DFT results

formula	case	method	remark	lower limit of log10 of the uptake-rate ratio W(110)/Si3N4 at 350 °C	upper limit of the common logarithm of the uptake rate on W(110) divided by that on Si3N4, 350 °C
pristine W(110) compared with an amorphous Si3N4 surface carrying 4.3 NH2 and 4.3 NH groups per nm²	initial uptake of tetrakis(dimethylamido)molybdenum after the inhibitor (dimethylamino)trimethylsilane (100 Pa; a layer with a one-molecule gap in each cell wherever it stays), precursor partial pressure 10 Pa	transition-state theory on rev-vdW-DF2//r2SCAN+rVV10 (no better than guessing on published processes)	this method missed its lab check on sticking probabilities; first steps on ideal surfaces, not a film's selectivity; one patch of a glass that a learned potential made; the limits are for a further step that takes 1 s or no time; the reference surface relaxed to a lower form; the slab has a lower form; this approach missed its lab check on selectivity; uptake on W(110) may be too high	3.5	7.1